Calculations on GaSeF [Pnnm] with rev-vdW-DF2 yield a hole effective mass m_h* harmonically averaged over directions of 0.785 m_e.